Computed values

When SiClOCH<sub>3</sub>(ads) → SiOCH<sub>3</sub>(ads) + Cl(ads) on HfSi(210) (Si termination, b < c < a setting) is calculated with RPBE//rev-vdW-DF2, the activation barrier from the adsorbed reactant is 0.08 eV.

We ran r²SCAN+rVV10//rev-vdW-DF2 on the reaction Zr(cyclo[C(CH2)CHCHCHCH])(MeCp)* → Zr(MeCp)* + cyclo[C(CH2)CHCHCHCH]* on Al-terminated D023-ZrAl3(110) (remark: the same calculation in rev-vdW-DF2 missed its lab check; only an estimate, as no saddle converged) and found that its activation barrier from the adsorbed reactant is 0.94 eV.

When chlorine loss from adsorbed Si<sub>2</sub>Cl<sub>6</sub> (Si<sub>2</sub>Cl<sub>6</sub>* → SiCl<sub>2</sub>SiCl<sub>3</sub>* + Cl*) on the Mo/Si-terminated (110) slab of tetragonal MoSi<sub>2</sub> is calculated with r²SCAN+rVV10//rev-vdW-DF2 (remark: the same calculation in rev-vdW-DF2 missed its lab check; the barrier may be too low, as DFT didn't follow the whole path; it probably has a faster way to split), the activation barrier from the adsorbed reactant is 0.08 eV and the energy of the transition state relative to the gas-phase reactant is -1.89 eV.

When the reaction Rh(EtCp)(CO)2* → Rh(CO)2* + (EtCp)* on Rh(111) precovered with 5.7 NH per nm² (surface cell area 1.57 nm²) is calculated with RPBE//rev-vdW-DF2 (remark: DFT didn't follow the whole path), the activation barrier from the adsorbed reactant is 1.97 eV, the energy of the transition state relative to the gas-phase reactant is 1.82 eV and the energy of the transition state less that on the clean surface, both relative to the gas is 2.29 eV.

When the reaction Ru(CH3C(CH2)CC(CH2)CH3)(dmpd)* → Ru(dmpd)* + CH3C(CH2)CC(CH2)CH3* on Ru(10-11) (dmpd: 2,4-dimethylpentadienyl) is calculated with RPBE//rev-vdW-DF2 (remark: close to its periodic image, so may depend on the cell's size), the activation barrier from the adsorbed reactant is 0.42 eV.

We ran r²SCAN+rVV10//rev-vdW-DF2 on the dissociation of adsorbed (CH3)2NNH2 to adsorbed N(CH3)2 and NH2 on the Mo(110) surface with (CH3)3CN preadsorbed at a coverage of 2.9 nm⁻² (lateral cell area: 1.75 nm²) (remark: the same calculation in rev-vdW-DF2 missed its lab check on clean surfaces' barriers) and found that its activation barrier from the adsorbed reactant is 0.40 eV.

When the decomposition of surface-bound CH<sub>2</sub>CCHCCH to surface-bound CHCCHCCH and hydrogen adatom on Ir(100) is calculated with optB88-vdW//rev-vdW-DF2 (remark: the same calculation in rev-vdW-DF2 missed its lab check), the activation barrier from the adsorbed reactant is 0.73 eV and the energy of the transition state relative to the gas-phase reactant is -4.78 eV.

When the reaction Cu(hfac)(vtms)* → Cu(CF3C(O)CC(CF3)O)(vtms)* + H* on Al-terminated θ-CuAl2(001) precovered with 21.9 Cu per nm² (1.83 nm² cell, hfac: hexafluoroacetylacetonate, vtms: vinyltrimethylsilane, SiC5H12) is calculated with optB88-vdW//rev-vdW-DF2 (remark: the same calculation in rev-vdW-DF2 missed its lab check on clean surfaces' barriers; the surface itself rearranges; the layer rearranges into a lower form than its reference; it may split as it lands; counts from the reactant's rearranged layer; the top may be too high, as its layer is in a higher form than the reactant's; the layer is metastable), the activation barrier from the adsorbed reactant is 1.86 eV.

We ran rev-vdW-DF2 on the reaction SiHCl3* → SiHCl2* + Cl* on Si-terminated Mo3Si(110) precovered with 3.7 PF3 per nm² (1.35 nm² cell) (remark: this method missed its lab check on clean surfaces' barriers; a lower path, on which other bonds change too, may exist) and found that its activation barrier from the adsorbed reactant is 0.66 eV and its reverse activation barrier from the separately adsorbed products is 1.10 eV.

When the decomposition of SiHCl<sub>3</sub>* to SiCl<sub>3</sub>* + H* over silicon-terminated TaSi<sub>2</sub>(10-12) with preadsorbed bromine (7.9 atoms/nm²) (surface cell area 1.53 nm²) is calculated with RPBE//rev-vdW-DF2 (remark: the surface itself rearranges; the layer has a lower arrangement that the search missed; the barrier may be too high, as the path starts above the reactants' lowest state; the layer rearranges into a higher form than its reference, and a lower one may exist; may include a further rebuilding of the surface; the reactant is unbound in this method, so this means little), the activation barrier from the adsorbed reactant is 2.93 eV.

We ran rev-vdW-DF2 on decomposition of adsorbed Hf(NH$_{2}$)F$_{3}$ to adsorbed HfF$_{3}$ and adsorbed NH$_{2}$ on Hf/N-terminated HfN(100) (remark: this method missed its lab check) and found that its activation barrier from the adsorbed reactant is 1.21 eV.

When the dissociation of adsorbed RuF5 into adsorbed RuF4 and adsorbed F on the Al-terminated (100) surface of RuAl precovered with 11.2 F per nm² (lateral cell area: 1.07 nm²) is calculated with rev-vdW-DF2 (remark: this method missed its lab check on clean surfaces' barriers; the surface itself rearranges; the layer rearranges into a higher form than its reference, and a lower one may exist), the activation barrier from the adsorbed reactant is 0.70 eV, the reverse activation barrier from the separately adsorbed products is 1.98 eV and the energy of the transition state less that on the clean surface, both relative to the gas is 3.84 eV.

When the reaction Al(N(CH3)2)3* → Al(N(CH3)2)2* + N(CH3)2* on Al/Ni-terminated NiAl(110) precovered with 1.2 iPr-dad per nm² (1.64 nm² cell, iPr-dad: 1,4-diisopropyl-1,4-diazabutadiene) is calculated with rev-vdW-DF2 (remark: this method missed its lab check on clean surfaces' barriers), the activation barrier from the adsorbed reactant is 0.92 eV and the energy of the transition state less that on the clean surface, both relative to the gas is 0.73 eV.

When bond scission in adsorbed SiH<sub>3</sub>F yielding SiH<sub>3</sub>* + F* on the Ni/Si termination of NiSi(010) (Miller indices for b < a < c) is calculated with r²SCAN+rVV10//rev-vdW-DF2 (remark: the same calculation in rev-vdW-DF2 missed its lab check), the activation barrier from the adsorbed reactant is 0.64 eV and the energy of the transition state relative to the gas-phase reactant is -0.47 eV.

When the reaction SiF2CH3* → CH3* + SiF2* on Si-terminated ZrSi2(021) (axes c < a < b) is calculated with rev-vdW-DF2 (remark: this method missed its lab check), the activation barrier from the adsorbed reactant is 1.59 eV.

When the reaction SiCl4* → SiCl3* + Cl* on Si-terminated MnP-type RhSi(011) (axes b < a < c) precovered with 12.6 Si per nm² (1.58 nm² cell) is calculated with optB88-vdW//rev-vdW-DF2 (remark: the same calculation in rev-vdW-DF2 missed its lab check on clean surfaces' barriers; the search may have missed a lower arrangement of the layer; the saddle is mainly another motion than the bond's breaking), the activation barrier from the adsorbed reactant is 0.50 eV and the energy of the transition state relative to the gas-phase reactant is -0.07 eV.

We ran RPBE//rev-vdW-DF2 on the Al(CH<sub>3</sub>)<sub>2</sub>Cl* → Al(CH<sub>3</sub>)<sub>2</sub>* + Cl* step on the (001) face of Al/Cu-terminated η2-CuAl, indexed with b < c < a and found that its activation barrier from the adsorbed reactant is 0.47 eV and its energy of the transition state relative to the gas-phase reactant is -0.30 eV.

When the reaction SiH3N(CH3)2* → N(CH3)2* + SiH3* on Si-terminated C54-TiSi2(111) precovered with 13.2 F per nm² (1.36 nm² cell) is calculated with optB88-vdW//rev-vdW-DF2 (remark: the same calculation in rev-vdW-DF2 missed its lab check on clean surfaces' barriers; the surface itself rearranges; the layer rearranges into a lower form than its reference; it may split as it lands; the layer has a lower arrangement that the search missed; the barrier may be too high, as the path starts above the reactants' lowest state; counts from the reactant's rearranged layer; the top may be too high, as its layer is in a higher form than the reactant's; the search may have missed a lower arrangement of the layer; may include a further rebuilding of the surface; the layer is metastable), the activation barrier from the adsorbed reactant is 1.81 eV.

When the reaction Al(CH3)* → Al* + CH3* on Al-terminated γ-TiAl(110) precovered with 15.3 Al per nm² (surface cell area 1.37 nm²) is calculated with r²SCAN+rVV10//rev-vdW-DF2 (remark: the same calculation in rev-vdW-DF2 missed its lab check on clean surfaces' barriers; the slab's lower magnetic state isn't used), the activation barrier from the adsorbed reactant is 0.68 eV, the reverse activation barrier from the separately adsorbed products is 0.73 eV and the energy of the transition state less that on the clean surface, both relative to the gas is -0.67 eV.

We ran RPBE//rev-vdW-DF2 on the surface reaction CH<sub>2</sub>C(CH<sub>2</sub>)NCCH<sub>2</sub>_ads → CH<sub>2</sub>CNCCH<sub>2</sub>_ads + CH<sub>2</sub>_ads at the Co/Si-terminated (110) surface of CoSi<sub>2</sub> and found that its activation barrier from the adsorbed reactant is 1.42 eV.

We ran RPBE//rev-vdW-DF2 on the decomposition of adsorbed Al(CH<sub>3</sub>CH(CH<sub>2</sub>)CH<sub>3</sub>)F<sub>2</sub> to surface-bound Al(CH<sub>3</sub>CH(CH<sub>2</sub>)CH<sub>3</sub>)F and one F adatom on the Al-terminated (10-11) surface of Ni<sub>2</sub>Al<sub>3</sub> and found that its activation barrier from the adsorbed reactant is 0.68 eV and its energy of the transition state relative to the gas-phase reactant is -0.98 eV.